## plumbic oxide (PbO$_{2}$) (I4/m), under uniaxial strain of -1.5% in the [110] direction
HSE06 results
calculated E$_{g}$^dir: 1.643 eV
strain-induced change in total energy: 0.616 meV per atom
uniaxial stress σ (positive in tension): -0.696 GPa

## CdPbSeTe (P3m1), on the lattice of CdSnSeTe
rVV10 results
calculated bandgap: 0.0 eV

## Al$_{2}$In$_{4}$P$_{3}$Sb$_{3}$ (P3m1), under uniaxial strain of +1.6% in the [11$\bar{2}$0] direction
PBEsol results
lowest zone-center optical phonon frequency (negative if imaginary): 25.99 cm-1

## SnTi$_{3}$ (Cmcm)
r2SCAN results
mean atomic volume: 18 Å³/atom

## Ru$_{3}$W$_{5}$ (P$\bar{4}$m2)
HSE06 results
calculated bandgap: 0.0 eV

## PbGe$_{3}$Si$_{2}$N$_{8}$ (R$\bar{3}$m)
MS0 results
mean atomic volume: 10 Å³/atom

## Al$_{6}$CuRu (Fm$\bar{3}$m)
r2SCAN results
remark: doubtful
density of states within about 0.2 eV of the Fermi energy: 0.357 states/eV per atom

## Al$_{5}$Ag$_{3}$ (Cmm2)
PET-MAD-S 1.6 (machine-learned potential) results
E$_{f}$: 0.0 eV/atom

## t-zirconium(IV) oxide, under uniaxial strain of +2% in the [100] direction
r2SCAN results
strain-induced change in total energy: 3.176 meV per atom
uniaxial stress σ (positive in tension): 4.590 GPa

## Pt$_{8}$Co (I4/mmm)
LDA (VWN) results
magnetic moment: 0.4 μ_B/atom

## Co$_{2}$IrTi$_{3}$ (P4/mmm)
LDA results
magnetic moment: 0.0 μ_B/atom

## Sr$_{4}$PBiO (I4mm)
r2SCAN results
mean atomic volume: 29 Å³/atom

## AlV$_{3}$ (P4/mmm), (100) plane strained biaxially by -2.4%, remaining dimensions unchanged
r2SCAN results
lowest zone-center optical phonon frequency (negative if imaginary): 193.6 cm-1

## Ge$_{4}$CuSSe$_{4}$ (R3m)
PBEsol results
density of states within about 0.2 eV of the Fermi energy: 0.337 states/eV per atom

## Cs2Na2CdP2 (R-3m)
PET-MAD-S 1.6 (machine-learned potential) results
remark: without LO-TO splitting
highest phonon wavenumber at q = 0 (without LO–TO splitting): 354 cm-1

## AlNiCoNb (F$\bar{4}$3m), external pressure of 1.5 GPa
SevenNet-l3i5 (machine-learned potential) results
remark: without LO-TO splitting
highest phonon wavenumber at q = 0 (without LO–TO splitting): 242 cm-1

## VTaGe (P4/nmm)
BEEF-vdW results
density of states within about 0.2 eV of the Fermi energy: 0.618 states/eV per atom

## HgAg$_{2}$GeSe$_{2}$Te$_{2}$ (Fmm2), under uniaxial strain of -3% in the [100] direction
PET-MAD-S 1.6 (machine-learned potential) results
remark: without LO-TO splitting
highest phonon wavenumber at q = 0 (without LO–TO splitting): 239 cm-1

## Mo$_{5}$Ta$_{3}$ (Im$\bar{3}$m)
PET-OMat-S (machine-learned potential) results
lowest zone-center optical phonon frequency (negative if imaginary): 134.5 cm-1

## MgSrBaP$_{2}$ (Cm)
vdW-DF3-opt2 results
Ba$_{2}$MgP$_{2}$–Sr$_{2}$MgP$_{2}$ mixing energy (Cmc21 endmembers as reference): 9.779 meV per atom

## In2SiO (I-42d)
HSE06 results
mean atomic volume: 21 Å³/atom

## SnBa$_{3}$S$_{4}$ (Pmm2), external pressure of 2 GPa
r2SCAN results
remark: doubtful
static dielectric constant ε$_{0}$: 18

## NaAlAsH (P63mc), +2% uniaxial strain along [11-20], other dimensions held
PBEsol results
strain-induced change in total energy: 2.194 meV per atom
uniaxial stress σ (positive in tension): 1.875 GPa

## AlRh$_{5}$ (P4/mmm)
HSE06 results
density of states within about 0.2 eV of the Fermi energy: 0.690 states/eV per atom